Simulation summary

* a-Ga₁₁Ge₂₂Se₆₇: a learned potential density 4.182 g/cm³, number density 32.893 atoms/nm³, mean coordination 2.733
* a-Ta₂O₅-La₂O₃ (35 mol% La₂O₃, balance Ta₂O₅): r²SCAN+rVV10 (remark: a learned potential made the glass) density 7.21 g/cm³
* amorphous B₃₀Co₂₅Fe₄₅ alloy: r²SCAN (remark: a learned potential made the glass) density 7.46 g/cm³
* amorphous Ti80Zr20 oxide: r²SCAN+rVV10 (remark: a learned potential made the glass) density 4.29 g/cm³
* amorphous Ge18Te72Se10: r²SCAN+rVV10 (remark: a learned potential made the glass) density 5.314 g/cm³, Young's modulus 18.940 GPa, mean coordination 2.492, mean bond length 2.682 Å, formation energy 0.048 eV/atom
* amorphous Fe75B20W5: r²SCAN (remark: a learned potential made the glass) density 8.20 g/cm³
* a-Ge₃₆Sb₁₂Se₂₇Te₂₅: a learned potential density 5.162 g/cm³, number density 33.082 atoms/nm³, mean coordination 2.992
* amorphous B₁₆Fe₇₆Y₈ alloy: r²SCAN (remark: a learned potential made the glass) density 6.92 g/cm³
* a-La₂O₃-Al₂O₃-Ta₂O₅ (40 mol% Al₂O₃ and 5 mol% Ta₂O₅, balance La₂O₃): r²SCAN+rVV10 (remark: a learned potential made the glass) density 5.368 g/cm³, Young's modulus 90.186 GPa, mean coordination of the cations 5.746, mean bond length 2.261 Å, formation energy -3.526 eV/atom
* a-Ge₂₂In₁₃Se₆₅: r²SCAN+rVV10 (remark: a learned potential made the glass) density 4.651 g/cm³, Young's modulus 20.995 GPa, mean coordination 2.919, mean bond length 2.494 Å, formation energy -0.308 eV/atom
* a-Se₅₆Si₄₄: r²SCAN+rVV10 (remark: a learned potential made the glass) density 3.19 g/cm³
* amorphous Si58Al33Sr9 oxynitride with 27% N: r²SCAN+rVV10 (remark: a learned potential made the glass) density 2.98 g/cm³